DFT results

CaY5Ru4 [P4/mmm] by MACE-MPA-0 (machine-learned potential) => lowest optical phonon at the zone centre (negative if imaginary) 31.15 cm⁻¹
CeNiAs [P-6m2], aluminum-on-arsenic substitution (Al(As)), on 1 of 8 sublattice sites by DFT (LDA) (remark: doubtful) => substitution energy 2.2 eV
Nb2C [Pnma], Ti substituting for Nb (site 2 of 2), 1 in 16 by DFT-r2SCAN => substitution energy -0.1 eV
B4PAsSb2 [I-42m], neutral Sb vacancy, 32-atom cell by DFT (LDA) => net spin moment of the cell 0.956 μB, largest spin moment on one atom 0.036 μB
Ag4TaNb3O12 [Im-3m] by DFT-PBEsol (remark: doubtful: the cell and its end members may not have kept one structure) => energy of mixing from AgTaO3 and AgNbO3 in the Pm-3m structure 0.230 meV/atom
Sr3Ca5 [Cmmm], Hf substituting for Ca (site 2 of 3), 1 in 20 by DFT-r2SCAN => lattice constant a 11.52 Å, lattice constant b 11.56 Å, lattice constant c 5.588 Å, mean distance from the doped site to its 12 nearest neighbours 3.876 Å, change in volume per atom -2.901 %
Ca4Bi4O8IBr3 [Cm] by r2SCAN0 => calculated band gap 5.2 eV
CuInGe2O6 [R3] by BLYP => density of states within about 0.4 eV of the Fermi level 0.738 states/eV per atom
MgGa (001) [Cmcm], 10.3 Å thick layer by DFT-r2SCAN => mean distance to the nearest neighbour 2.640 Å, distance between the film's outermost nuclei 8.247 Å, shortest distance between two atoms 2.541 Å
BaSrSi (110) [F-43m], 13.6 Å thick layer by MS-B86bl => calculated smallest direct gap 0.413 eV
Ti5VRh6 [Immm] by DFT-r2SCAN => density of states within about 0.4 eV of the Fermi level 0.701 states/eV per atom
TiTaZnC, (11-20)-oriented film, with a thickness of about 9 Å, orientation given in the ordered crystal's own axes by DFT-PBEsol => density of states within about 0.2 eV of the Fermi level 0.624 states/eV per atom
MgCuAs (11-20) [P3m1], 8.2 Å thick layer by AM05 (remark: doubtful: it includes the strain energy of another functional's geometry) => surface energy 1.0 J/m²
MgSn3PbSe5 [Cm] by DFT-PBEsol => formation energy -0.6 eV per atom
Ti4Al3, (0001)-oriented film, thickness ≈ 11 Å, In substituted for the outermost Al by DFT-PBEsol => work function 4.4 eV
Ca2Pd3AuGa4 [P-4m2], neutral palladium vacancy defect (Vac(Pd)) (4-fold site), 30-atom simulation cell, with respect to the elemental phases by DFT-PBEsol => formation energy 1.5 eV